At the r2SCAN+rVV10 level, a Si dangling bond backed by two O and one Ge near the interface of SiO2 on the (001) face of Ge (1.1 Å into the amorphous SiO2 from interface 2, total charge 0, reaction: Si• + H2 → Si-H + H) (remark: one path at one site in one model; the bonds that change differ from those named; the released atom ends up bonded, not free; an end point may not be fully relaxed; the same calculation in HSE06 missed its lab check) shows a ΔETS vs. DB⁰ + H2(g) of 0.93 eV and a final-state energy on the reaction path, measured from the unreacted neutral dangling bond and isolated H2 of -0.47 eV.